- t-platinum dibismuthide: r²SCAN+rVV10 reflectance (450 nm) 62 %, reflectance (550 nm) 63 %, reflectance (633 nm) 63 %, reflectance (650 nm) 62 %
- hexagonal CaLaPt4Sn2 intermetallic (P-6m2): r²SCAN reflectance (450 nm) 40 %, reflectance (550 nm) 45 %, reflectance (633 nm) 51 %, reflectance (650 nm) 53 %
- monoclinic Sr3Pt2Bi4 intermetallic (C2/m): r²SCAN+rVV10 reflectance (450 nm) 42 %, reflectance (550 nm) 46 %, reflectance (633 nm) 48 %, reflectance (650 nm) 49 %
- monoclinic Pd3Pt2Cu4 intermetallic (C2/m): r²SCAN reflectance (450 nm) 60 %, reflectance (550 nm) 64 %, reflectance (633 nm) 67 %, reflectance (650 nm) 67 %
- orthorhombic Sc5HfAu6 intermetallic (Immm): r²SCAN reflectance (450 nm) 30 %, reflectance (550 nm) 33 %, reflectance (633 nm) 45 %, reflectance (650 nm) 46 %
- SrMgCuSn2 (I-4m2): r²SCAN reflectance (450 nm) 47 %, reflectance (550 nm) 50 %, reflectance (633 nm) 45 %, reflectance (650 nm) 44 %
- monoclinic Cu2Au7Al2 intermetallic (C2/m): r²SCAN reflectance (450 nm) 52 %, reflectance (550 nm) 63 %, reflectance (633 nm) 76 %, reflectance (650 nm) 77 %
- rhombohedral barium nickel antimonide (BaNi4Sb2) (R-3m): r²SCAN reflectance (450 nm) 38 %, reflectance (550 nm) 41 %, reflectance (633 nm) 53 %, reflectance (650 nm) 54 %
- rhombohedral titanium gold carbide (Ti2AuC) (R-3m): r²SCAN reflectance (450 nm) 41 %, reflectance (550 nm) 44 %, reflectance (633 nm) 36 %, reflectance (650 nm) 41 %
- trigonal Li2Sr3Tl intermetallic (P-3m1): r²SCAN reflectance (450 nm) 56 %, reflectance (550 nm) 55 %, reflectance (633 nm) 50 %, reflectance (650 nm) 50 %
- orthorhombic barium strontium germanide (Ba2SrGe2) (Immm): r²SCAN reflectance (450 nm) 44 %, reflectance (550 nm) 49 %, reflectance (633 nm) 47 %, reflectance (650 nm) 47 %
- rhombohedral Ca3Rh7Zn2 intermetallic (R-3m): r²SCAN reflectance (450 nm) 64 %, reflectance (550 nm) 65 %, reflectance (633 nm) 70 %, reflectance (650 nm) 70 %